{"compound": "Cs₂NaCd₃", "space_group": "P6₃/mmc", "system": "treated as non-magnetic", "method": "r2SCAN", "density [g/cm³]": 4.41, "states at Fermi level [per eV per atom]": 0.699}
{"compound": "CsSb3F10", "space_group": "Cm", "method": "r2SCAN", "volume [Å³/atom]": 19.7}
{"compound": "Ca4La2SiTe5", "space_group": "P-3m1", "method": "r2SCAN+rVV10", "density [g/cm³]": 4.75, "energy above competing phases [meV/atom]": 13, "cohesive energy [eV/atom]": 4.62}
{"compound": "LiCoP₂O₇", "space_group": "P1", "method": "r2SCAN+U", "magnetic moment [μB/atom]": 0.00}